Simulation summary

[PBEsol] InAgLa6 [#187]: elastic tensor component C44 = 9.18 GPa
[PBE] SnSO4 (tin(II) sulfate), two-dimensional structure, biaxial in-plane strain ε = -1%: computed lowest direct bandgap = 4.464 eV
[PBE] AlGaIn2Sb4 [#156]: mean atomic volume = 33.3 A^3/atom
[PBE] Ni3Ga2Sn2 [Cm], +2% uniaxial strain along [100]: average DOS within approximately ±0.2 eV of the Fermi level = 0.478 states/eV per atom, elastic strain energy = 1.556 meV per atom, uniaxial stress (+ tensile, − compressive) = 1.894 GPa
[EAM (force field)] Cu3Co3Fe2 [#99]: frequency of the lowest Γ-point optical mode (negative values denote imaginary frequencies) = 126.9 1/cm
[PET-OMat-S (machine-learned potential)] chalcopyrite cadmium tin diphosphide: B0 = 55 GPa
[SCAN] SiGe [#194]: average DOS within approximately ±0.2 eV of the Fermi level = 0.346 states/eV per atom, Fermi velocity averaged over the Fermi surface = 11.63 10⁵ m/s
[HSE06] In3GaAs2Bi2 [#115], in the In3GaAs2Sb2 lattice: computed E_gap = 0.00 eV